BaSrHfZrO₆ (Cm, No. 8) was studied in PBEsol, where its ρ_calc equals 6.996 g/cm^3, its mean NN distance equals 2.180 Å, its lattice constant a equals 10.08 Å, its b-axis lattice constant equals 5.836 Å, its c-axis lattice parameter equals 5.851 Å and its lattice parameter β (conventional cell) equals 125.5 °.
Within PET-OMat-S (machine-learned potential), a neutral Pd vacancy in BaPd2As2 (P2/m) (30-atom cell, from the pure elements) (remark: doubtful: it relaxed to a cell whose proportions differ from the given one's by over 8%) is found to have an E_f of 1.03 eV.